Simulation summary

Ag2HgSiTe4 (space group I-42m), (112) surface, ending in Te over Ag2HgSi and, on the other side, ending in 2 Te over Te by r2SCAN+rVV10 → avg. surface energy γs 0.44 J/m2, mean direction-averaged surface stress (tensile positive) -0.1 N/m
Cu2ZnSiTe2Se2 (space group C2), (110) surface, ending in half a plane of Zn over Te and, on the other side, ending in half a plane of Zn over Se by r²SCAN → avg. surface energy γs 0.42 J/m2, mean direction-averaged surface stress (tensile positive) 0.2 N/m
YCo₃P₂ (space group Pmmn), (010) surface, a half layer of Co termination above P and, on the other side, a half layer of Co termination above YCo₃P₂ by r²SCAN → avg. surface energy γs 1.90 J/m2, mean direction-averaged surface stress (tensile positive) 1.0 N/m
La₅Ru₁₉P₁₂ (space group P6̄2m), (112̄0) surface, 2 P termination above 2 P and 2 Ru and, on the other side, 2 P termination above Ru by r²SCAN → avg. surface energy γs 1.90 J/m2, mean direction-averaged surface stress (tensile positive) 1.6 N/m
V3GeC (space group Cmcm), (010) surface, ending in Ge over Ge and, on the other side, ending in 2 V over V by r²SCAN → avg. surface energy γs 2.49 J/m2, mean direction-averaged surface stress (tensile positive) 2.2 N/m
tetragonal Heusler Rh₂FeSn, (101) surface, Sn termination above Rh and, on the other side, Rh termination above Fe by r²SCAN → avg. surface energy γs 2.02 J/m2, mean direction-averaged surface stress (tensile positive) 3.5 N/m
YSc₆Zr (space group P6̄m2), (101̄1) surface, 2 Sc termination above 2 Sc and ScZr and, on the other side, YSc termination above ScZr by r²SCAN → avg. surface energy γs 1.34 J/m2, mean direction-averaged surface stress (tensile positive) 1.2 N/m
TeSe₅ (space group C2), (111) surface, a half layer of Se termination above Se, Se, Se and Se and, on the other side, a half layer of Se termination above Te by r2SCAN+rVV10 → avg. surface energy γs 0.27 J/m2, mean direction-averaged surface stress (tensile positive) 0.3 N/m
LaPd₅ (space group P6/mmm), (0001) surface, 3 Pd termination above LaPd₂ and, on the other side, LaPd₂ termination above 3 Pd by r²SCAN → avg. surface energy γs 1.52 J/m2, mean direction-averaged surface stress (tensile positive) 1.4 N/m
Sc₃HfCo₄ (space group Pmmm), (001) surface, Sc termination above Co and, on the other side, ScCo termination above Sc by r²SCAN → avg. surface energy γs 1.88 J/m2, mean direction-averaged surface stress (tensile positive) 0.8 N/m
Y4In2O (space group I4/mmm), (103) surface, ending in YO over In and, on the other side, ending in In over 3 Y by r²SCAN → avg. surface energy γs 1.21 J/m2, mean direction-averaged surface stress (tensile positive) 0.7 N/m
GdAuSn (space group P63mc), (0001) surface, ending in Gd over Au and, on the other side, ending in Sn over Au by r²SCAN → avg. surface energy γs 1.26 J/m2, mean direction-averaged surface stress (tensile positive) 0.2 N/m
Ti₂ON (space group P4/mmm), (001) surface, TiO termination above TiN and, on the other side, TiN termination above TiO by r²SCAN → avg. surface energy γs 1.29 J/m2, mean direction-averaged surface stress (tensile positive) 5.5 N/m
antiperovskite Sr₃PbO, (100) surface, SrPb termination above Sr₂O and, on the other side, Sr₂O termination above SrPb by r2SCAN+rVV10 → avg. surface energy γs 0.94 J/m2, mean direction-averaged surface stress (tensile positive) 0.9 N/m
L21 Pd₂TiIn, (111) surface, Ti termination above Pd and, on the other side, Pd termination above In by r²SCAN → avg. surface energy γs 1.62 J/m2, mean direction-averaged surface stress (tensile positive) 1.2 N/m
NiPt₂Ag (space group R3̄m), (101̄1) surface, Ag termination above Pt and, on the other side, Pt termination above Ni by r²SCAN → avg. surface energy γs 1.68 J/m2, mean direction-averaged surface stress (tensile positive) 2.1 N/m
AgInSiSe₄ (space group I4̄), (001) surface, a half layer of In termination above 2 Se by r2SCAN+rVV10 → avg. surface energy γs 0.74 J/m2, filled surface-state level above Ev 0.68 eV, bulk CBM minus lowest unoccupied surface-state energy 0.46 eV, mean direction-averaged surface stress (tensile positive) 0.0 N/m
V9O17 (space group P-1), (01-1) surface, ending in O (out of VO2) over V and, on the other side, ending in O over VO (out of VO2) and O by r²SCAN → avg. surface energy γs 1.11 J/m2, mean direction-averaged surface stress (tensile positive) -0.2 N/m
MnSc₂SnO₆ (space group R3), (011̄2) surface, 2 O termination above Mn and, on the other side, O termination above O and 2 Sc by r2SCAN+U → avg. surface energy γs 1.33 J/m2, filled surface-state level above Ev 0.51 eV, bulk CBM minus lowest unoccupied surface-state energy 0.90 eV, mean direction-averaged surface stress (tensile positive) 0.2 N/m
YRu2RhB2 (space group Cmmm), (001) surface, ending in YB2 over Ru2Rh and, on the other side, ending in Ru2Rh over YB2 by r²SCAN → avg. surface energy γs 2.67 J/m2, mean direction-averaged surface stress (tensile positive) -0.8 N/m
Fe2Pt3 (space group Fdd2), (101) surface, ending in Pt over FePt and, on the other side, ending in FePt over FePt and Pt by r²SCAN → avg. surface energy γs 1.85 J/m2, mean direction-averaged surface stress (tensile positive) 3.0 N/m
BaLa5Te8 (space group I-4), (100) surface, ending in Te over 2 La and, on the other side, ending in Te over La by r2SCAN+rVV10 → avg. surface energy γs 0.64 J/m2, mean direction-averaged surface stress (tensile positive) 0.3 N/m
Sr₂Cu₂CoO₂S₂ (space group I4/mmm), (101) surface, a half layer of Sr termination above O and, on the other side, a half layer of Sr termination above Cu by r²SCAN → avg. surface energy γs 0.91 J/m2, bulk CBM minus lowest unoccupied surface-state energy 0.17 eV, mean direction-averaged surface stress (tensile positive) 0.5 N/m
Ge₇Si₂₅ (space group P1), (001) surface, Ge₂Si₂ termination above GeSi₃, Ge₂Si₂ and 4 Si and, on the other side, GeSi₃ termination above GeSi₃ and 4 Si by r²SCAN → avg. surface energy γs 1.35 J/m2, bulk CBM minus lowest unoccupied surface-state energy 0.63 eV, mean direction-averaged surface stress (tensile positive) 1.0 N/m